First-principles data

| compound | case | theory | remark | TS energy vs. gas-phase reactant [eV] |
|---|---|---|---|---|
| the reaction N2H4* → 2 NH2* on Mo(110) precovered with 3.6 Br per nm² | 1.12 nm² cell | rev-vdW-DF2 | this method missed its lab check on clean surfaces' barriers; any barrier to entering the layer is left out | -1.42 |
| reaction Ru(dmbd)(CO)3* → Ru(CH3C(CH)C(CH2)CH3)(CO)3* + H* on Ru(0001) precovered with 7.5 O per nm² | 1.59 nm² cell, dmbd: 2,3-dimethylbutadiene | RPBE//rev-vdW-DF2 | - | 1.62 |